DFT results

B3LYP-D4/C-PCM predicts that the third intermediate in the aqueous oxidation of the Ge-Si bond of Ge(OH)3-SiH3 (a cluster model of SiGe) by H2O2 with HF (3 further explicit waters, etchant at 1 mol/L, its parts already together, multistep oxidation; at this point: with the bond broken and nothing in its place) has a Ge(central)–Si(leaving) bond length of 3.970 Å.